Ti6Mo2Ge in R-3, (10-10) slab
functional: r2SCAN
electron work function: 4.08 eV

InSn3Sb in R-3m, (10-11) slab
functional: r2SCAN+rVV10
electron work function: 4.48 eV

CoNiGe in Pnma, (013) surface
functional: r2SCAN
electron work function: 4.83 eV

Au2ZnGa3 in P4/nmm, (100) slab
functional: r2SCAN
electron work function: 4.47 eV

Fe13Si2 in P-1, (100) surface
functional: r2SCAN
electron work function: 4.13 eV

GeNb4Te8 in Imm2, (110) surface
functional: r2SCAN
electron work function: 4.80 eV

Au2Ga3Al in Pn-3m, (100) slab
functional: r2SCAN
electron work function: 4.66 eV

MnFeSi in Pnma, (210) slab
functional: r2SCAN
electron work function: 4.75 eV

YOsAl in Imma, (100) surface
functional: r2SCAN
electron work function: 3.78 eV

MAX-phase Cr2GaN, (10-13) slab
functional: r2SCAN
electron work function: 4.59 eV

Ni2FeSn in Fm-3m, (311) surface
functional: r2SCAN
electron work function: 4.36 eV

GaSn3Sb in C2/m, (401) surface
functional: r2SCAN+rVV10
electron work function: 4.65 eV

ScZrTa3Os5 in R3m, (11-20) slab
functional: r2SCAN
electron work function: 4.52 eV

2H-germanium, (20-21) slab
functional: r2SCAN
electron work function: 4.61 eV
experiment: Ge (Fd-3m): work function 4.8 eV (in vacuum)

Ti4Al2N in P-3m1, (01-12) surface
functional: r2SCAN
electron work function: 3.94 eV

WCoB in Pnma, (112) slab, NSP calculation
functional: r2SCAN
electron work function: 4.89 eV

NaFe4N4 in R-3m, (0001) surface
functional: r2SCAN
electron work function: 2.06 eV

Hf2TiNi9 in R-3m, (0001) slab, NSP calculation
functional: r2SCAN
electron work function: 4.49 eV

BaB6O in P4/mmm, (001) surface
functional: r2SCAN
electron work function: 3.37 eV

NbV3Cr4Al4 in P-3m1, (01-14) slab
functional: r2SCAN
electron work function: 4.56 eV

TiMn8Ir5 in Cmmm, (010) slab
functional: r2SCAN
electron work function: 4.54 eV

Mn3B4 in Immm, (101) slab
functional: r2SCAN
electron work function: 4.75 eV

Fe3Rh in Fm-3m, (331) slab
functional: r2SCAN
electron work function: 4.38 eV

TaNb4Fe4Si4 in I4/m, (310) surface
functional: r2SCAN
electron work function: 4.25 eV

V8WGe in P2/m, (10-3) slab
functional: r2SCAN
electron work function: 4.68 eV

PtHg in P6/mmm, (20-21) slab
functional: r2SCAN
electron work function: 4.94 eV

FeNiGe in Cmcm, (100) slab
functional: r2SCAN
electron work function: 4.83 eV

Mn3Pd in P63/mmc, (10-10) slab
functional: r2SCAN
electron work function: 4.47 eV

FeRhAl2 in I4/mmm, (101) slab
functional: r2SCAN
electron work function: 4.20 eV

Fe5Si3 in Cmmm, (221) slab
functional: r2SCAN
electron work function: 4.67 eV

Ca3Pm3Tl2ON in R3m, (11-20) surface
functional: r2SCAN+rVV10
electron work function: 2.41 eV

Fe3Pt4Cu in P4/mmm, (112) surface
functional: r2SCAN
electron work function: 5.02 eV